1. INT2 for Si–Ge bond cleavage in Si(GeH3)(OH)2-GeH3 (SiGe cluster model) by aqueous H2F3⁻, 3 further explicit waters, etchant at 1 mol/L, associative path; at this point: adduct: ωB97M-V/SMD//B3LYP-D4 Si-Ge Wiberg bond order (bond to the leaving group) 0.89, intrinsic atomic orbital charge on the central Si 1.19 e, intrinsic atomic orbital charge on the leaving Ge 0.12 e, Si-F Wiberg bond order (new bond) 0.39
2. first transition state for Si-Ge bond cleavage by F⁻ in the SiGe cluster model SiH(SiH3)2-GeH3 in water, 3 further explicit waters, etchant at 1 mol/L, associative path; at this point: Si-F forms: ωB97M-V/SMD//B3LYP-D4 Si-Ge Wiberg bond order (bond to the leaving group) 0.83, intrinsic atomic orbital charge on the central Si 0.28 e, intrinsic atomic orbital charge on the leaving Ge 0.06 e, Si-F Wiberg bond order (forming bond) 0.19
3. second intermediate in the aqueous oxidation of the Si-Ge bond of SiH2(OH)-GeH3 (a cluster model of SiGe) by peracetic acid, 3 further explicit waters, etchant at 1 mol/L, multistep oxidation; at this point: adduct: ωB97M-V/SMD//B3LYP-D4 Si-Ge Wiberg bond order (bond to the leaving group) 0.96, intrinsic atomic orbital charge on the central Si 0.85 e, intrinsic atomic orbital charge on the leaving Ge 0.17 e
4. second TS in the Si-Ge bond-breaking reaction of the SiGe model cluster SiF3-GeH3 with HF2⁻(aq), 3 further explicit waters, etchant at 1 mol/L, associative path; at this point: Si-F forms and H transfer: ωB97M-V/SMD//B3LYP-D4 Si-Ge Wiberg bond order (bond to the leaving group) 0.85, intrinsic atomic orbital charge on the central Si 1.72 e, intrinsic atomic orbital charge on the leaving Ge 0.09 e, Si-F Wiberg bond order (forming bond) 0.15
5. intermediate in the aqueous oxidation of the Si-Ge bond of Si(GeH3)2F-GeH3 (a cluster model of SiGe) by HO2⁻, 3 further explicit waters, etchant at 1 mol/L, multistep oxidation; at this point: adduct: ωB97M-V/SMD//B3LYP-D4 Si-Ge Wiberg bond order (bond to the leaving group) 0.93, intrinsic atomic orbital charge on the central Si 0.74 e, intrinsic atomic orbital charge on the leaving Ge 0.18 e, Si-O Wiberg bond order (new bond) 0.45
6. intermediate in the aqueous oxidation of the Si-Ge bond of Si(GeH3)3-GeH3 (a cluster model of SiGe) by HO2⁻, 3 further explicit waters, etchant at 1 mol/L, multistep oxidation; at this point: adduct: ωB97M-V/SMD//B3LYP-D4 Si-Ge Wiberg bond order (bond to the leaving group) 0.92, intrinsic atomic orbital charge on the central Si 0.35 e, intrinsic atomic orbital charge on the leaving Ge 0.19 e, Si-O Wiberg bond order (new bond) 0.37
7. first intermediate on the reaction path for Si–Ge cleavage by HF2⁻(aq) in SiGe modeled as the Si(OH)3-GeH3 cluster, 3 further explicit waters, etchant at 1 mol/L, associative path; at this point: adduct: ωB97M-V/SMD//B3LYP-D4 Si-Ge Wiberg bond order (bond to the leaving group) 0.85, intrinsic atomic orbital charge on the central Si 1.60 e, intrinsic atomic orbital charge on the leaving Ge 0.10 e, Si-F Wiberg bond order (new bond) 0.44
8. first intermediate in the aqueous cleavage of the Si-Ge bond of Si(GeH3)2F-GeH3 (a cluster model of SiGe) by water, 3 further explicit waters, in pure water, associative path; at this point: adduct: ωB97M-V/SMD//B3LYP-D4 Si-Ge Wiberg bond order (bond to the leaving group) 0.94, intrinsic atomic orbital charge on the central Si 0.74 e, intrinsic atomic orbital charge on the leaving Ge 0.18 e, Si-O Wiberg bond order (new bond) 0.44
9. first intermediate in the aqueous oxidation of the Si-Ge bond of SiH2(OH)-GeH3 (a cluster model of SiGe) by peracetic acid, 3 further explicit waters, etchant at 1 mol/L, multistep oxidation; at this point: adduct: ωB97M-V/SMD//B3LYP-D4 Si-Ge Wiberg bond order (bond to the leaving group) 0.92, intrinsic atomic orbital charge on the central Si 0.92 e, intrinsic atomic orbital charge on the leaving Ge 0.12 e